DFT results

Li2Sc3Ti2Ga3H8 (P4/mmm)
functional: r²SCAN
density: 3.99 g/cm³
cohesive energy: 3.45 eV/atom
states at Fermi level: 0.305 per eV per atom

orthorhombic Al2Te2S (Imm2, No. 44)
functional: r²SCAN+rVV10
density: 3.77 g/cm³
energy above competing phases: 33 meV/atom
cohesive energy: 3.86 eV/atom

Ag2HgMoS4 (I-42m)
functional: r²SCAN
density: 5.49 g/cm³
energy above competing phases: 208 meV/atom
cohesive energy: 3.22 eV/atom
states at Fermi level: 0.21 per eV per atom

monoclinic InVTe3 (P2_1/m, No. 11)
functional: r²SCAN+rVV10
density: 5.92 g/cm³
energy above competing phases: 75 meV/atom
cohesive energy: 3.45 eV/atom
states at Fermi level: 0.41 per eV per atom

Si(CN2)2 (Pn-3m)
functional: r²SCAN+rVV10
density: 1.23 g/cm³
energy above competing phases: 260 meV/atom
cohesive energy: 5.83 eV/atom

rhombohedral Al3WO6 (R32, No. 155)
functional: r²SCAN
density: 6.50 g/cm³
energy above competing phases: 226 meV/atom
cohesive energy: 6.31 eV/atom

rhombohedral TeO3 (R-3c, No. 167)
functional: r²SCAN+rVV10
density: 6.42 g/cm³
energy above competing phases: -74 meV/atom
cohesive energy: 3.78 eV/atom
measured: density 5.08 g/cm³ (288 to 298 K)

cubic Mn3TiN3 (Pm-3m, No. 221)
functional: r²SCAN
density: 5.89 g/cm³
energy above competing phases: 60 meV/atom
cohesive energy: 5.02 eV/atom
states at Fermi level: 0.39 per eV per atom

orthorhombic NbFeB2 (Pnma, No. 62)
functional: r²SCAN
density: 7.00 g/cm³
energy above competing phases: 172 meV/atom
cohesive energy: 6.30 eV/atom
states at Fermi level: 0.39 per eV per atom

olivine Mn2GeO4
functional: r²SCAN+U
density: 4.78 g/cm³
energy above competing phases: -23 meV/atom
measured: density 4.82 g/cm³ (α, olivine type, X-ray density)

Fe11O16 (Pm)
functional: r²SCAN+U
density: 4.83 g/cm³
energy above competing phases: 77 meV/atom

CuAl3Te5 (P1)
functional: r²SCAN
density: 4.80 g/cm³
energy above competing phases: 8 meV/atom
cohesive energy: 3.38 eV/atom

trigonal CrMoN2 (P-3m1, No. 164)
functional: r²SCAN
density: 7.80 g/cm³
cohesive energy: 5.31 eV/atom
states at Fermi level: 0.318 per eV per atom

rhombohedral Rb3SbTe3Se (R3m, No. 160)
functional: r²SCAN+rVV10
density: 4.36 g/cm³
energy above competing phases: 25 meV/atom
cohesive energy: 2.80 eV/atom

RhVS4 (P21/c)
functional: r²SCAN+rVV10
density: 4.47 g/cm³
energy above competing phases: 114 meV/atom
cohesive energy: 4.57 eV/atom
states at Fermi level: 0.15 per eV per atom

tetragonal SrRhAl (P4/nmm, No. 129)
functional: r²SCAN
density: 5.08 g/cm³
energy above competing phases: 145 meV/atom
cohesive energy: 4.24 eV/atom
states at Fermi level: 0.57 per eV per atom